Computed values

compound  case  theory  remark  result
conversion of gaseous Nb((CH3)3CN)(N(CH3)2)3 and N2H4 into gaseous Nb((CH3)3CNH)(N(CH3)2)3(NH2NH) via addition  -  ωB97X-D3(BJ)  -  reaction entropy at 298 K and 1 bar -198.4 J/(mol K); zero-point contribution to the reaction enthalpy 8.9 kJ/mol
oxidative addition reaction Ru(PF3)4 + CH4 → RuH(CH3)(PF3)4 in the gas phase  -  ωB97X-D3(BJ)  -  reaction entropy at 298 K and 1 bar -156.1 J/(mol K); zero-point contribution to the reaction enthalpy 3.1 kJ/mol
oxidative addition reaction IrH(PF3)3 + CH3OH → IrH2(CH3O)(PF3)3 in the gas phase  -  ωB97X-D3(BJ)  a species has a lower, rearranged form; a species is a high-lying triplet, not what would really form  reaction entropy at 298 K and 1 bar -143.9 J/(mol K); zero-point contribution to the reaction enthalpy -9.2 kJ/mol
RhF6 + AlI3 → RhF5I + AlFI2 (gas-phase ligand exchange)  -  ωB97X-D3(BJ)  spin-contaminated; a ground state's spin is unsure  reaction entropy at 298 K and 1 bar 32.0 J/(mol K); zero-point contribution to the reaction enthalpy -2.8 kJ/mol
gas-phase reaction NbCl5(NMe3) → NbCl5 + NMe3  -  PBE0-D3(BJ)  not checked against measurements  reaction entropy at 298 K and 1 bar 157 J/(mol K)
vapor-phase conversion of RhF6 to Rh(CH3C(O)O)F5 by protonolysis with CH3C(O)OH (byproduct HF)  -  ωB97X-D3(BJ)  -  reaction entropy at 298 K and 1 bar -4.6 J/(mol K); zero-point contribution to the reaction enthalpy -11.5 kJ/mol
the gas-phase reaction Pt(Me-amd)2 + H2O → Pt(OH)(Me-amd) + HMe-amd  Me-amd: N,N'-dimethylacetamidinato  PBE0-D3(BJ)  not checked against measurements  reaction entropy at 298 K and 1 bar 50 J/(mol K)
gas-phase reaction Ta(N(CH3)2)5 + HCOOH → Ta(N(CH3)2)4(HCOO) + HN(CH3)2  -  ωB97X-D3(BJ)  -  reaction entropy at 298 K and 1 bar 9.8 J/(mol K); zero-point contribution to the reaction enthalpy 3.4 kJ/mol
gas-phase conversion of TaF5 to Ta(SiH3)F4 via silylation by Si2H6 with release of SiH3F  -  ωB97X-D3(BJ)  -  reaction entropy at 298 K and 1 bar 15.6 J/(mol K)
gas-phase reaction Ca(C5Me5)2 → Ca(C5Me5) + C5Me5  -  PBE0-D3(BJ)  not checked against measurements  reaction entropy at 298 K and 1 bar 168 J/(mol K)
gas-phase reaction Cu(iPr-amd) + H2O → Cu(OH) + HiPr-amd  iPr-amd: N,N'-diisopropylacetamidinato  PBE0-D3(BJ)  not checked against measurements  reaction entropy at 298 K and 1 bar 28 J/(mol K)
protolytic elimination of CH3CHCH2 from Rh(CH2CHCH2)(CO)2 + HBr to form RhBr(CO)2 in the gas phase  -  ωB97X-D3(BJ)  -  reaction entropy at 298 K and 1 bar 44.1 J/(mol K); zero-point contribution to the reaction enthalpy 9.5 kJ/mol
gas-phase oxygen transfer Rh(hfac)(CO)2 + N2O → RhO(hfac)(CO)2 + N2  hfac: hexafluoroacetylacetonate  ωB97X-D3(BJ)  a species has a lower, rearranged form  reaction entropy at 298 K and 1 bar 35.7 J/(mol K); zero-point contribution to the reaction enthalpy -16.0 kJ/mol
gas-phase oxidative addition WCp2 + SiH2Cl2 → W(SiH2Cl)Cp2Cl  -  ωB97X-D3(BJ)  -  reaction entropy at 298 K and 1 bar -195.6 J/(mol K); zero-point contribution to the reaction enthalpy 14.7 kJ/mol
the gas-phase abstraction WH2Cp2 + O → WHCp2 + OH  -  ωB97X-D3(BJ)  -  reaction entropy at 298 K and 1 bar 32.9 J/(mol K); zero-point contribution to the reaction enthalpy -3.9 kJ/mol
the gas-phase protolysis Ru(acac)2(CO)2 + N2H4 → Ru(NH2NH)(acac)(CO)2 + Hacac  Hacac: acetylacetone (enol), acac: acetylacetonate  ωB97X-D3(BJ)  -  reaction entropy at 298 K and 1 bar 26.0 J/(mol K); zero-point contribution to the reaction enthalpy 1.2 kJ/mol
protolytic elimination of HCl from SiCl3F + HF to form SiCl2F2 in the gas phase  -  ωB97X-D3(BJ)  -  reaction entropy at 298 K and 1 bar 4.8 J/(mol K); zero-point contribution to the reaction enthalpy -3.3 kJ/mol
gas-phase ligand exchange Cu(iPr-amd) + SiH2Cl2 → CuCl + SiH2ClN(C(CH3)(NCH(CH3)2))(CH(CH3)2)  iPr-amd: N,N'-diisopropylacetamidinate  ωB97X-D3(BJ)  -  reaction entropy at 298 K and 1 bar -17.1 J/(mol K)
Al(C2H5)2F + Zn(C2H5)2 → Al(C2H5)3 + Zn(C2H5)F (gas-phase ligand exchange)  -  ωB97X-D3(BJ)  -  reaction entropy at 298 K and 1 bar -13.4 J/(mol K); zero-point contribution to the reaction enthalpy -1.3 kJ/mol
protolytic elimination of HCl from MoCl3I2 + HI to form MoCl2I3 in the gas phase  -  ωB97X-D3(BJ)  -  reaction entropy at 298 K and 1 bar 2.4 J/(mol K); zero-point contribution to the reaction enthalpy 2.0 kJ/mol
the gas-phase protolysis VOCl3 + (CH3)3CNH2 → VO((CH3)3CNH)Cl2 + HCl  -  ωB97X-D3(BJ)  -  reaction entropy at 298 K and 1 bar -23.1 J/(mol K); zero-point contribution to the reaction enthalpy -11.3 kJ/mol
NbI5 + TiCl4 → NbClI4 + TiCl3I (gas-phase ligand exchange)  -  ωB97X-D3(BJ)  -  reaction entropy at 298 K and 1 bar 18.0 J/(mol K); zero-point contribution to the reaction enthalpy 0.1 kJ/mol
protolytic elimination of HF from TaF5 + HBr to form TaBrF4 in the gas phase  -  ωB97X-D3(BJ)  -  reaction entropy at 298 K and 1 bar 4.8 J/(mol K); zero-point contribution to the reaction enthalpy 4.8 kJ/mol
gas-phase ligand exchange Ru(EtCp)(dmpd) + AlCl3 → Ru(EtCp)Cl + Al(dmpd)Cl2  dmpd: 2,4-dimethylpentadienyl  ωB97X-D3(BJ)  -  reaction entropy at 298 K and 1 bar 52.7 J/(mol K); zero-point contribution to the reaction enthalpy -5.6 kJ/mol
protolytic elimination of HF from SiFI3 + HI to form SiI4 in the gas phase  -  ωB97X-D3(BJ)  -  reaction entropy at 298 K and 1 bar -19.6 J/(mol K); zero-point contribution to the reaction enthalpy 5.0 kJ/mol
the gas-phase abstraction Ta(CH3)3Cl2 + CH3 → Ta(CH2)(CH3)2Cl2 + CH4  -  ωB97X-D3(BJ)  -  reaction entropy at 298 K and 1 bar 7.6 J/(mol K); zero-point contribution to the reaction enthalpy 5.2 kJ/mol
gas-phase oxidative addition Rh(C2H4)Cp + SiHCl3 → RhH(SiCl3)(C2H4)Cp  -  ωB97X-D3(BJ)  -  reaction entropy at 298 K and 1 bar -179.8 J/(mol K); zero-point contribution to the reaction enthalpy 8.1 kJ/mol
protolytic elimination of CH3CHCH2 from Pt(CH2CHCH2)2 + CH3OH to form Pt(CH2CHCH2)(CH3O) in the gas phase  -  ωB97X-D3(BJ)  -  reaction entropy at 298 K and 1 bar 37.9 J/(mol K)
the gas-phase ligand exchange HfH3F + BH3 → HfH4 + BH2F  -  ωB97X-D3(BJ)  -  reaction entropy at 298 K and 1 bar 0.0 J/(mol K); zero-point contribution to the reaction enthalpy -1.5 kJ/mol
the gas-phase reaction Si(OCH3)3(CH2CH2CH3) + SiCl(OSiH3)3 → SiCl(OCH3)2(CH2CH2CH3) + Si(OCH3)(OSiH3)3  second reactant: a molecular model of a chloride; surface modeled: silica  ωB97X-D3(BJ)  -  reaction entropy at 298 K and 1 bar 10.3 J/(mol K); zero-point contribution to the reaction enthalpy 0.1 kJ/mol
protolytic elimination of HF from RuOF4 + HBr to form RuOBrF3 in the gas phase  -  ωB97X-D3(BJ)  -  reaction entropy at 298 K and 1 bar 8.0 J/(mol K); zero-point contribution to the reaction enthalpy 4.4 kJ/mol
gas-phase abstraction TaH3Cp2 + O → TaH2Cp2 + OH  -  ωB97X-D3(BJ)  -  reaction entropy at 298 K and 1 bar 30.3 J/(mol K); zero-point contribution to the reaction enthalpy -3.8 kJ/mol